iPrOH adsorbed on bare Ru(0001), coverage 0.99 per nm², intact / r²SCAN+rVV10 / net Bader charge of the adsorbate: 0.02 e / ΔWF on adsorption: -1.03 eV
a-SiO2 with an OH site density of 4.1 sites/nm², reaction [C2H3O2]* + AlMe2(OiPr) → Me* + [C2H3O2]AlMe(OiPr) (AlMe2(OiPr) = isopropoxodimethylaluminium) at a full inhibitor layer of acetic acid (bound by AcOH + OH* → C2H3O2* + H2O; 3.4 per nm²), 1.45 nm² slab cell, gas phase at 10 Pa / transition-state theory on rev-vdW-DF2//r²SCAN+rVV10 (remark: not checked against measurements; an unconfirmed saddle; one patch of a glass that a learned potential made; the slab has a lower form; with estimated vibrations) / log10 of the site-normalized net reaction rate in s⁻¹ at 150 °C, with competing channels neglected: -9.1 / log10 of the site-normalized net reaction rate in s⁻¹ at 250 °C, with competing channels neglected: -8.0 / log10 of the site-normalized net reaction rate in s⁻¹ at 350 °C, with competing channels neglected: -7.3
the reaction CH3* + O* → CH2* + OH* on Mo(110) / rev-vdW-DF2 (remark: this method missed its lab check) / transition-state energy relative to the separately adsorbed reactants: 1.38 eV
Si(100)-(2×1), with one H on each dimer atom, reaction Si-H* + Ru(EtCp)(dmpd) → Si-Ru(dmpd)* + EtCpH (with further changes of bonds; Ru(EtCp)(dmpd) = (2,4-dimethylpentadienyl)(ethylcyclopentadienyl)ruthenium), 1.18 nm² cell / r²SCAN+rVV10 (remark: this method missed its lab check on barriers; a lower path may exist; the saddle covers only part of the step) / transition-state energy referenced to the reactants at infinite separation: 1.03 eV